Calculations on oxygen vacancy (V_O) close to the interface between amorphous HfO2 and amorphous Al2O3 (1.7 Å into the amorphous HfO2 from interface 2, at a site bonded to 1 Al + 2 Hf) with TASK (remark: one site in one model; a metastable level in HSE06; the glass itself may hold the carrier; includes a wider rearrangement of the stack; the carrier is trapped on other atoms nearby; not converged with the cell's size; the same calculation in HSE06 missed its lab check) yield a thermodynamic transition level ε(+1/-1) relative to the valence band maximum of amorphous HfO2 of 4.60 eV.
With TASK, we obtain for interstitial hydrogen near the interface between amorphous HfO2 and the underlying amorphous SiO2 (0.7 Å into the amorphous SiO2 from interface 2, bonded to 1 O at charge +1, bonded to 1 Hf at charge -1) (remark: one site in one model; a metastable level in HSE06; the H stays a proton, with its electrons on the stack's own atoms; its depth differs with its charge; the same calculation in HSE06 missed its lab check) a thermodynamic transition level ε(+1/0) relative to the valence band maximum of amorphous HfO2 of 4.80 eV and a thermodynamic transition level ε(0/-1) relative to the valence band maximum of amorphous HfO2 of 1.39 eV.